* ZrNiAl-type LaPdSn: DFT (r2SCAN) volume 24.0 Å³ per atom
* WIr12In3B2 (P-4m2): DFT (r2SCAN) shear modulus 135 GPa, Young's modulus 350 GPa
* BaCdSbCl (#129): hybrid DFT (HSE06) theoretical least direct gap 0.41 eV, theoretical band gap with spin-orbit coupling 0.19 eV
* GeSi$_2$O$_6$ (#15): DFT (r2SCAN) volume 12.8 Å³ per atom
* Sc7HfO4N4 (P4/mmm): DFT (r2SCAN) net magnetic moment 0.00 μB per atom
* Cu$_2$Hg$_2$SnO$_5$ (#15): r2SCAN+rVV10 density 7.03 g/cm³, energy above competing phases 199 meV/atom, cohesive energy 3.54 eV/atom
* Mn$_6$RhSi (#225): DFT (r2SCAN) density 7.14 g/cm³, energy above competing phases 104 meV/atom, cohesive energy 3.89 eV/atom, states at Fermi level 0.68 per eV per atom
* YScZrO5 (P-1): DFT (r2SCAN) formation energy -3.80 eV per atom
* TaCo$_2$Zn (#225): DFT (r2SCAN) net magnetic moment 0.00 μB per atom
* MgSnP$_2$ (#29): DFT (r2SCAN) density 3.41 g/cm³, energy above competing phases -8 meV/atom, cohesive energy 3.35 eV/atom
* KCu$_2$Cl$_4$F (#123): DFT (r2SCAN) formation energy -1.24 eV per atom
* cuprous ferrite (#148): r2SCAN+U magnetisation with spins free to turn 0.00 T, lead of the lowest order, collinear or not, over parallel spins 191 meV per magnetic atom